Sc5GaP6 in P4/mmm, No. 123
functional: HSE06
calculated electronic band gap: 0.00 eV

Sb2Se2Te in R-3m, No. 166, -1% uniaxial strain along [11-20]
functional: rSCAN
calculated electronic band gap: 0.58 eV

ZrPt3Ge2Si2 in Pm, No. 6, on the lattice of ZrNi3Ge2Si2
functional: r2SCAN+rVV10
calculated electronic band gap: 0.00 eV

MnAlB in C2/m, No. 12, +3.6% biaxial strain in the (001) plane
functional: r2SCAN
remark: doubtful: the gap is so narrow that the bands may be crossed or inverted
calculated electronic band gap: 0.07 eV